DFT results

formula, symmetry, functional, bulk modulus [GPa]
LiBeN, P213, DFT (PBE), 114
LuAcBe2Si2, P63/mmc, r2SCAN meta-GGA, 86
CuZnI3, Cm, r2SCAN+rVV10, 22
LiCoSn4, I4/mcm, r2SCAN meta-GGA, 63
HfRh, Pm-3m, r2SCAN meta-GGA, 190
La3Ni2Sn7, Cmmm, r2SCAN meta-GGA, 75
Sc2NbB6, P6/mmm, r2SCAN meta-GGA, 231
CeGdRu6C2, Fm-3m, r2SCAN meta-GGA, 233
CuPt-ordered In2SbAs, R3m, r2SCAN meta-GGA, 49
CaZnPb, P63/mmc, r2SCAN meta-GGA, 41
Au3TaSe4, P-43m, r2SCAN+rVV10, 35
Lu2C, R-3m, r2SCAN meta-GGA, 78
Gd3Pt2AuBi3, P3m1, r2SCAN meta-GGA, 84
CaScSiB7, Pmc21, r2SCAN meta-GGA, 150
YCoH6, R-3m, r2SCAN meta-GGA, 87
MgTlBi, Pnma, r2SCAN+rVV10, 26